[B3LYP-D4/C-PCM] first transition state in the aqueous cleavage of the Si-F bond of Si(OSiH3)2(OH)-F (a cluster model of fluorinated SiO2) by water (helped by HF), 3 further explicit waters, etchant at 1 mol/L, associative path; at this point: Si-O forms: interatomic distance r(Si-F) for the bond to the departing group = 1.648 Å, abs(ν_imag) = 155 cm-1, forming Si–O bond distance = 2.312 Å, ∠(forming bond, bond to LG) = 178 deg
[r²SCAN] amorphous ternary oxide containing indium and gallium in a mole ratio of 1 to 5, O atom (bonded to 1 In and 3 Ga at 1.85 to 2.29 Å), defect-free quenched configuration #2 (remark: such values missed their lab check; a learned potential made the glass): ¹⁷O quadrupolar coupling constant C_Q = -4.02 MHz, quadrupolar asymmetry parameter ηQ = 0.43
[r²SCAN] amorphous ternary oxide containing indium and gallium in a mole ratio of 3 to 1, In atom (bonded to 6 O; 3.86 Å from the defect) at interstitial H (charge +1; as a hydroxyl; nearest metals In at 2.5 Å, In at 2.7 Å, In at 2.7 Å, In at 2.9 Å and In at 3.0 Å) (remark: not checked against measurements; a learned potential made the glass; includes a lasting rearrangement of the glass; without the cell's charged background, about 0.2 eV higher per unit of positive charge; with the core hole its sign may differ): initial-state In 1s binding energy relative to the average for indium in the defect-free film = 0.17 eV, In 1s BE shift (initial state only, same atom, defective minus pristine) = -0.01 eV
[r²SCAN] aluminum (Fm-3m, cubic), vacancy-mediated zinc diffusion on the aluminum sublattice, path: the lowest for long-range travel (remark: a rival form or path lies close; the same calculation in PBEsol missed its lab check): volume of migration, defined as +∂Em/∂p = 3.4 Å3, strain derivative of the migration barrier for biaxial strain in the (111) plane (tensile positive), minimum over orientations = -30 meV/%, rate of change of the diffusion barrier with equibiaxial tensile strain in the (111) plane, highest value over orientations = -15 meV/%, (∂Em/∂ε)_min over orientations, uniaxial stress along [100], tension positive = -49 meV/%, highest change in migration barrier per unit tensile strain over all orientations, uniaxial stress along [100] = 15 meV/%
[ωB97X-D3(BJ)] reactant complex of the gas-phase protolysis Rh(Me-amd)(CO)2 + HCl → RhCl(CO)2 + HMe-amd, singlet; HMe-amd: N,N'-dimethylacetamidine, Me-amd: N,N'-dimethylacetamidinate: S_rel (298 K, 1 bar, separated reactants as zero) = -132.8 J/(mol K), sum of Hirshfeld atomic charges Σq over the fragment from reactant 1 = 0.14 e
[PBE0-D3(BJ)//ωB97X-D3(BJ)] reaction LaCl2(NCO)(g) + e⁻ → LaCl2⁺(g) + NCO⁻(g) + e⁻ (remark: not checked against measurements): thermochemical threshold at 0 K = 7.68 eV
[DD-RSH-CAM] 4H-silicon carbide, titanium substitutional on carbon, 2b site, CN = 4 (Si), d_avg = 1.88 Å (remark: less sure for a partly filled d or f shell; this method missed its lab check): (0/−1) defect level above the top of the valence band = 3.13 eV, (0/−1) defect level below the bottom of the conduction band = 0.21 eV; vs experiment: SiC (4H, P63mc): defect level below the conduction band = 0.17 eV (for Ti, acceptor, electron trap, one of two levels)
[r2SCAN+rVV10//rev-vdW-DF2] C2H4 on the Si-terminated (111) surface of NiSi2 (remark: the same calculation in rev-vdW-DF2 missed its lab check): Ead (negative = bound) = -1.31 eV, energy of formation from CH4(g) and H2(g) = 1.30 eV
[r2SCAN ΔSCF] ordered Hf0.5Zr0.5O2 (Pc, monoclinic), yttrium substitutional on hafnium, polar orthorhombic phase, Hf and Zr in alternate (001) planes, charge -1, atom: O with 1 Zr at 2.06 Å, 1 Hf at 2.07 Å and 1 Y at 2.16 Å, 2.2 Å from the defect (remark: such values missed their lab check): ΔEB(O 1s) relative to the same site in the perfect lattice = -0.41 eV, ΔEB(O 1s) relative to the perfect-crystal O site average = -0.63 eV, O 1s BE shift due to initial-state effects, relative to the same lattice site in the pristine bulk = -0.45 eV, final-state contribution to the O 1s core-level shift relative to the same site in the perfect crystal = 0.04 eV
[r2SCAN+rVV10] CaGeO3 with the defect pyrochlore structure, stress-free, space group Fd-3m (remark: not checked against measurements; the defect-pyrochlore cell's phonons weren't tested): mean calcium–ligand distance = 2.403 Å, Ca-site ECoN = 6, mean germanium–ligand distance = 1.899 Å, Ge-site ECoN = 6
[PBE0-D3(BJ) on r2SCAN+rVV10 geometries] amorphous sp² network of BN, reaction B-N + HF → B-F + H-N of one molecule with one B-N bond, for one 1.46 Å B–N bond chosen for its low-energy transition state, attacked B coordinated by 3 N, leaving N by 3 B, B–N–B angles 95° and 139° to that bond (remark: barely checked against measurements; the glass is a bond-switching model; probably about 0.2 eV too low, to judge by coupled cluster on molecules; the highest of 2 saddles; next to no barrier is left with zero-point energy): activation barrier ΔE‡ referenced to the molecule's most stable precursor state at the bond = 0.06 eV
[GGA-PBEsol] wz-GaN, film orientation (0001), biaxial strain +1%, switching path: uniform, via layered hexagonal (remark: not checked against measurements): polarization reversal barrier = 509.9 meV per formula unit
[RPBE + dilute-defect thermodynamics with r2SCAN vibrations] Re2Al (I4/mmm), interstitial Al, Al-Re dumbbell on Re's site, lowest such form found (remark: not checked against measurements): log10 ceq (per lattice site) at 400 °C, stoichiometric composition = -51.0, base-10 logarithm of the equilibrium number of defects per lattice site at 400 °C in off-stoichiometric material with 0.2 at.% excess aluminum = -46.5, base-10 logarithm of the equilibrium number of defects per lattice site at 400 °C in off-stoichiometric material with 0.2 at.% excess rhenium = -55.6
[rev-vdW-DF2] the reaction H2* → 2 H* on Ir(111) precovered with 2.5 (EtCp) per nm², 1.61 nm² cell (remark: this method missed its lab check on clean surfaces' barriers; it may split as it lands; the saddle is mainly another motion than the bond's breaking): forward barrier Ea,fwd, referenced to the adsorbed reactant = 0.41 eV
[rev-vdW-DF2] CH2C(O)O(ads) → CHC(O)O(ads) + H(ads) on the Mo(321) surface (remark: not checked against measurements): energy change of the surface reaction, each species adsorbed on its own = -0.43 eV
[HSE] Ta3Sn (Pm-3n, cubic), structure optimized with r2SCAN: product of bulk resistivity and electron mean free path, ρ₀λ, for constant mean free path = 12.2 ×10⁻¹⁶ Ω m²